Calculated properties

the reaction H2O* → OH* + H* on Rh(211) precovered with 2.8 CH2CHCH2 per nm², 1.07 nm² cell; harmonic transition-state theory on RPBE//rev-vdW-DF2; log10(k$_{f}$/s⁻¹) at 200 °C 5.8; log10(k$_{f}$/s⁻¹) at 300 °C 6.9; log10(k$_{f}$/s⁻¹) at 400 °C 7.8; log10 of the reverse rate constant in s⁻¹ at 300 °C, per site at unit coverages 6.9